(101) ditantalum silicide surface (I4/mcm), 5.8 Å thick film | DFT (PBEsol) | surface energy γ: 2.85 J m-2
L12 AlFe3 (Pm-3m), (111) surface, 4.2 Å film | MACE-MPA-0 (machine-learned potential) | surface energy γ: 1.80 J m-2
(0001) ilmenite-type lithium niobate surface (R-3), 14.2 Å thick film | r2SCAN meta-GGA | surface energy γ: 0.33 J m-2
(10-10) calcium nitride hydride surface (P-3m1), 6.0 Å thick film | DFT (PBEsol) | surface energy γ: 0.52 J m-2